{"compound": "Sn2KI4Br(010)", "space_group": "P21/c, no. 14", "method": "r2SCAN", "surface energy [J/m2]": 0.08}
{"compound": "Al2GaTi(101)", "space_group": "I4/mmm, no. 139", "method": "r2SCAN", "surface energy [J/m2]": 1.74}